Simulation summary

## HfZr3Nb [P-1]
r²SCAN results
magnitude of CQ(Nb): 37.3 MHz
highest ν_NQR(Nb): 5.92 MHz

## Sn3Na2K2S8 [C2/c, No. 15]
r2SCAN+rVV10 results
magnitude of CQ(Na): 3.27 MHz
highest ν_NQR(Na): 1.64 MHz

## ZnCuPd2Ba4 [P-6m2, No. 187]
r2SCAN+rVV10 results
magnitude of CQ(Zn): 20.7 MHz
highest ν_NQR(Zn): 6.21 MHz

## In2Ni9Cr [P4/mmm, No. 123]
r²SCAN results
magnitude of CQ(In): 4.98 MHz
highest ν_NQR(In): 0.830 MHz

## PtMn2Cr [P4/mmm, No. 123]
r²SCAN results
magnitude of CQ(Mn): 19.0 MHz
highest ν_NQR(Mn): 5.68 MHz

## CrCsSe3 [P-1, No. 2]
r2SCAN+rVV10 results
magnitude of CQ(Cr): 25.2 MHz
highest ν_NQR(Cr): 12.9 MHz

## LaNaBr4 [P2/c, No. 13]
r2SCAN+rVV10 results
magnitude of CQ(La): 26.4 MHz
highest ν_NQR(La): 5.63 MHz

## MnIBr4 [C2/c, No. 15]
r2SCAN+U+rVV10 results
magnitude of CQ(I): 2392 MHz
highest ν_NQR(I): 717 MHz